## Ti₄N (space group Cmmm)
r²SCAN+DMFT at 600 K with a fixed double counting, paramagnetic results
paramagnet's gap by DMFT: 0.0 eV
mass enhancement by DMFT: 1.17
electronic heat capacity coefficient γ by DMFT, per formula unit: 6.5 mJ/(mol K²)
largest instantaneous local moment along one axis by DMFT: 1.59 μB
paramagnet's largest lasting local moment along one axis by DMFT: 0.11 μB

## calcium ferrite-type CaAl2O4 (space group Pnma)
the RPA on formation and cohesion (on r²SCAN's orbitals) results
formation energy by the RPA: -3.37 eV per atom
cohesive energy by the RPA: 5.92 eV per atom
lab value: CaAl2O4 (P21/c): formation enthalpy = -3.4444 eV/atom (298.15 K)